PBE0-D3(BJ) on r2SCAN+rVV10 geometries run on borophosphosilicate glass with three B and two P to 14 Si (modelled as Si28B6P4O75), reaction Si-O + HF → Si-F + H-O of one molecule with one Si-O bond, at one 1.62 Å bond picked as typical, with the attacked Si bonded to 4 O, and the leaving O to 2 Si at an angle of 143° to the bond (remark: barely checked against measurements; the glass is a bond-switching model; probably about 0.2 eV too low, to judge by coupled cluster on molecules; the highest of 2 saddles) finished: energy of the transition state with respect to the separated reactants (free molecule and glass) = 1.09 eV, activation energy Ea from the lowest-energy pre-reaction state at the bond = 1.26 eV
RPBE on rescaled PBEsol geometries run on platinum (Pt) (Fm3̄m), unsupported Ø 0.58 nm nanowire with [111] axial orientation, made, 12 atoms per repeat (remark: its moments gain little, and may vanish with more k-points) finished: density of states at the Fermi level = 2.16 states/(eV atom)
r2SCAN+rVV10 run on pristine NiSi(010) in the Pnma setting with b as the smallest lattice parameter, surface Ni atom (bonded to 4 Si, and to Mo of the adsorbate; 0.1 Å below the adsorbate-free surface's top heavy atom) beside reacted MoF6 (split into F4Mo (on Ni and Si) and 2 × F (on Si)), coverage 0.89 per nm² (remark: the thin slab distorts; the surface is metastable, as it has a lower form; other products may be lower) finished: smallest bond length d(Ni–Si) = 2.28 angstrom, d_max(Ni–Si) = 2.42 angstrom, substrate–adsorbate bond distance d(Ni–Mo) = 2.78 angstrom
rev-vdW-DF2 run on CH₃C(CH₂)NH₂ on β-Mo₂N(001) with both Mo and N atoms in the terminating layer finished: ΔZPVE on adsorption = -0.01 eV, net atoms-in-molecules (AIM) charge of the adsorbate = -0.69 e, Δφ on adsorption at 1.08 nm² per adsorbate = -0.50 eV, highest harmonic vibrational frequency of the adsorbate = 3379 cm-1
r2SCAN-D4//ωB97X-D3(BJ) run on the gas-phase dissociation CClBrI → CBrI + Cl (remark: not checked against measurements) finished: D_0 = 3.16 eV
PBEsol on HSE06 geometries run on 4H-carborundum, complex of a Si vacancy and a C-on-Si antisite defect (V_Si–C_Si), 4H polytype, charge -1, spin 3/2, on the hexagonal site of Si and the quasi-cubic site of Si, about Cs symmetry, nucleus: C with 1 C at 1.57 Å and 2 Si at 1.88 to 1.89 Å, with the most spin finished: isotropic ¹³C hyperfine coupling constant = 30.6 MHz, b(¹³C) (where A∥ = a + 2b) = 19.3 MHz, net spin within the atom's Voronoi cell = 0.646 electrons
r2SCAN+rVV10//rev-vdW-DF2 run on NbH* on Si-terminated NbSi₂(101̄2) (remark: the same calculation in rev-vdW-DF2 missed its lab check; the surface itself rearranges) finished: energy of formation from Nb(s) and H₂(g) = -0.20 eV
HSE06 on r2SCAN+rVV10 geometries run on polar o-Hf₀.₅Zr₀.₅O₂ with 3.12% of the cations replaced by Ca and 1.56% of the O sites left vacant as compensation, (111) film at +3% biaxial strain, one quasi-random Zr16Hf15CaO63 cell, uniform polarization reversal with oxygen crossing the cation planes, through Pbcm (remark: not checked against measurements) finished: polarisation switching barrier = 184.7 meV per formula unit
DD-RSH-CAM run on beta-trisilicon tetranitride, Si-site Gd (Gd_Si) (remark: this method missed its lab check; 4f levels left out) finished: (0/-) defect level above the top of the valence band = 1.75 eV, (0/-) defect level below the bottom of the conduction band = 5.14 eV
rev-vdW-DF2 run on the reaction SiHN(CH3)2* → N(CH3)2* + SiH* on Si-terminated IrSi(011) (axes b < a < c) (remark: this method missed its lab check) finished: reaction barrier measured from the adsorbed reactant = 0.72 eV
LAK run on F on O's site in a stack of orthorhombic Hf0.5Zr0.5O2 between W(001) electrodes with 6.0 more O per nm², 2.4 Å from the electrode's outer plane at interface 1, at a site bonded to 1 W + 2 Zr, 7.5×10¹³ per cm² (remark: one site in one model; far spins add noise; not checked against measurements) finished: E^f at EF of the metal electrode, vs. F₂ and O₂ molecules = -0.32 eV
RPBE run on C at the Ir Σ11 (113) symmetric tilt GB with [11̄0] tilt axis (fcc), one solute atom per 0.86 nm² (remark: the same calculation in r2SCAN missed its lab check) finished: min E_seg vs. interstitial solute in bulk Ir (E_seg < 0: segregation favored) = -0.50 eV
r2SCAN ΔSCF on r2SCAN+rVV10 geometries run on hydroxylated (1̄11) surface of monoclinic ZrO₂ (2.3 terminal OH/nm², 2.3 bridging OH/nm², 2.3 H₂O/nm²), surface Zr atom (bonded to 7 O; 2.7 Å below the surface's top heavy atom; one of 9 alike) (remark: its lab check passed, but had no case like this; less sure for a transition metal in a compound) finished: Zr 3d5/2 relative binding energy (substrate line set to zero) = 0.14 eV, Zr 3d5/2 initial-state shift vs. the substrate line = 0.05 eV, Zr 3d5/2 XPS shift due to final-state effects, measured from the substrate's own peak = 0.09 eV
rev-vdW-DF2 run on elementary step SiClI* → SiCl* + I* at the Co/Si-terminated (100) surface of CoSi (remark: this method missed its lab check) finished: reaction barrier measured from the adsorbed reactant = 0.21 eV
rev-vdW-DF2 run on S absorbed interstitially just under the (111) surface of Al, 2.0 S atoms/nm², most stable site 2.15 to 4.3 Å deep (remark: this method missed its lab check on pure metals; a host atom moved far off its site) finished: S absorption energy relative to H₂S(g) − H₂(g) (negative if exothermic) = 0.87 eV, ΔE relative to on-surface S = 2.74 eV
ωB97M-V/C-PCM//B3LYP-D4 run on Si–O bond cleavage in the silicon oxynitride cluster model SiF₃-OSi(NH₂)₃ by HF₂⁻ in aqueous solution, 3 further explicit waters, etchant at 1 mol/L, an alternative to the lowest path found, associative path (remark: this method missed its lab check; rough, as a constrained structure stands in for a saddle) finished: Gibbs free energy barrier at 25 °C (largest rise from the reactants or any preceding minimum) = 65.5 kJ/mol
LAK on r2SCAN geometries run on low-density amorphous structure of InGaZnO₄ at 5.24 grams per cubic centimetre, O atom (neighbours Zn at 1.89 Å (which has 3 O), In at 2.11 Å (5 O), In at 2.17 Å (5 O); 2.7 Å from the defect) at an O vacancy (charge 0; the missing O was bonded to 2 Ga and 1 Zn; nearest metals Ga at 1.4 Å, Ga at 1.6 Å, Zn at 2.2 Å, Ga at 3.3 Å and In at 3.3 Å) (remark: such values missed their lab check; a learned potential made the glass) finished: NQCC C_Q for ¹⁷O = 4.82 MHz, quadrupolar asymmetry = 0.22
r2SCAN ΔSCF on HSE06 geometries run on HfO₂/SiO₂/Si₀.₇₅Ge₀.₂₅(001) (channel strained to Si), mean line of the regular Si atoms inside the amorphous SiO2 on the channel's lower face in a stack (remark: one small model of the interface; the alloy is an ordered stand-in; includes this model's interface dipole) finished: Si 2p core-level energy below the Si₀.₇₅Ge₀.₂₅ valence band maximum, with one-point calibration to experiment = 103.55 eV
r2SCAN on r2SCAN+rVV10 geometries run on Cl–Si(100)(2×1) with one Si–Cl bond per dimer atom, surface Cl atom (bonded to Ga of the adsorbate; 2.6 Å above the adsorbate-free surface's top heavy atom) beside reacted GaMe3 (split into C2H6ClGa (with Cl from the slab, with no bond to the surface) and CH3 (on Si)), coverage 0.85 per nm² (remark: other products may be lower) finished: ground-state Bader charge of Cl = -0.63 e, atoms-in-molecules (AIM) charge on Cl with the core vacancy present and its charge counted = 0.10 e
r²SCAN run on amorphous In-Zn oxide (In:Zn = 1:3), Zn atom (bonded to 3 O and 1 H; to 4 O without the defect; 1.72 Å from the defect) at an O vacancy holding one H (charge +1; as H on metal; the missing O was bonded to 1 In and 3 Zn; nearest metals Zn at 2.0 Å, Zn at 2.0 Å, In at 2.4 Å, Zn at 2.4 Å and Zn at 3.2 Å) (remark: such values missed their lab check; a learned potential made the glass) finished: C_Q(⁶⁷Zn) = 16.2 MHz, quadrupolar asymmetry = 0.26
RPBE//rev-vdW-DF2 run on RuCl(CO)₂* ⟶ RuCl(CO)* + CO* dissociation on the mixed Ru/Si-terminated (110) facet of RuSi (CsCl type) (remark: this method puts whole depositions too far uphill) finished: reaction energy at infinite separation of the adsorbed species = -0.12 eV
r2SCAN on r2SCAN+rVV10 geometries run on w-Ga₀.₈₁₅Sc₀.₁₈₅N with a 180° domain wall on (101̄0), the zigzag inversion boundary IDB*, one random arrangement of 216 sites (remark: not checked against measurements) finished: wall energy = 242 mJ/m², mean energy barrier for one-step propagation of a planar domain wall = 430 mJ/m²
r2SCAN-D4//ωB97X-D3(BJ) run on gaseous GeMe2Br, name: bromodimethylgermanium (remark: not checked against measurements) finished: vertical ionization potential = 7.91 eV, adiabatic IE = 6.94 eV, vertical electron affinity EA_v = 1.16 eV, adiabatic electron affinity (EA_a) = 2.00 eV, anion vertical electron detachment energy (VEDE) = 2.55 eV
r²SCAN run on Co at the coincidence-site interface formed by Cu(111) and wurtzite-type AlN(0001̄) with N termination, one solute atom per 0.72 nm², matched at 13:9 surface cells, rotated by 13.9°, AlN strained by -2.2% and -2.2% (remark: not checked against measurements; an idealized interface, with no sites tried inside the AlN; the fracture surfaces are metastable; the conductor would break within itself first) finished: surface segregation energy E_seg^surf relative to substitution in bulk Cu, solute on the Cu fracture surface (negative if bound) = -0.01 eV
rev-vdW-DF2 run on the reaction MoOCl4* → MoOCl3* + Cl* on Mo(110) precovered with 10.7 NH per nm², 1.12 nm² cell (remark: this method missed its lab check on clean surfaces' barriers; the layer rearranges into a higher form than its reference, and a lower one may exist) finished: reaction barrier measured from the adsorbed reactant = 0.24 eV, apparent activation energy relative to the gas-phase reactant = -3.15 eV
vdW-DF2 run on SiH2(NHtBu)2 adsorbed on Ru(0001), with a full layer of H in fcc hollows, coverage 0.63 per nm², intact (remark: at best metastable, as a reacted form is lower in r2SCAN+rVV10) finished: d_min(H_ads-Ru_surf) = 1.68 angstrom
r²SCAN run on a-InGaZnO (In:Ga:Zn = 3:1:2), In atom (bonded to 5 O; 3.78 Å from the defect) at an O vacancy (charge +2; the missing O was bonded to 3 In; nearest metals In at 2.1 Å, In at 2.2 Å, In at 2.6 Å, In at 2.7 Å and Zn at 3.6 Å) (remark: such values missed their lab check, which had only other elements; a learned potential made the glass; the sign means little, as η is near 1) finished: nuclear quadrupole interaction constant C_Q(¹¹⁵In) = -83 MHz, quadrupolar asymmetry = 0.96
r2SCAN-D4/SMD//B3LYP-D4 run on Ga–O bond scission in Ga(OH)₂(H₂O)–OZn(OH)(H₂O)₂ (cluster model of In-, Ga-, Zn- or Sn-based oxides like IGZO or ITO) by HF in water, 3 further explicit waters, etchant at 1 mol/L, a path on which the metal first binds the new group (remark: this method missed its lab check; the metal has fewer neighbors than in many solids, so may react far more easily than its film; the metal may hold too few waters; ωB97M-V's barriers on metals are below measured ones; forms with a further bridge, which can be much lower, were left out) finished: Gibbs free energy barrier at 25 °C (largest rise from the reactants or any preceding minimum) = 27.1 kJ/mol, lg(k/s⁻¹) per bond from Eyring theory at 25 °C and c(etchant) = 1 mol/L = 8.0
r²SCAN run on a-InGaZnO (In:Ga:Zn = 4:1:1), In atom (bonded to 5 O; 3.33 Å from the defect) at interstitial H (charge +1; as a hydroxyl; nearest metals Ga at 2.4 Å, In at 2.7 Å, In at 2.7 Å, Ga at 2.9 Å and Ga at 3.1 Å) (remark: not checked against measurements; a learned potential made the glass; without the cell's charged background, about 0.2 eV higher per unit of positive charge; with the core hole its sign may differ) finished: initial-state In 1s core-level binding energy shift relative to the In average in the defect-free film = 0.28 eV, initial-state In 1s core-level binding energy shift relative to the same atom in the defect-free structure = 0.02 eV
r2SCAN-D4//ωB97X-D3(BJ) run on dissociative electron capture by gaseous RhClBr₂ to give RhClBr + Br⁻ (remark: not checked against measurements; a ground state's spin is unsure) finished: thermodynamic threshold (T = 0 K) = -1.37 eV
HSE06 on r2SCAN+rVV10 geometries run on Be/Si co-substituted wurtzite AlN with cation-site fractions of 12.5% Be and 12.5% Si, stress-free, one quasi-random Al36Be6Si6N48 cell, uniform polarization reversal through the layered hexagonal structure finished: computed energy band gap (at the transition state) = 4.18 eV
rev-vdW-DF2 with HSE06 band edges run on α-aluminum trifluoride (R3̄c), F-site As (As_F), with the pure elements as reservoirs (remark: not converged with the cell's size; not checked against measurements) finished: midgap formation energy = 9.28 eV, energetically most favorable charge state, Fermi level halfway between VBM and CBM = 1 e